According to DFT-PBEsol, NaLaSeTe (R-3m, rhombohedral) has a formation energy per atom of -1.50 eV per atom.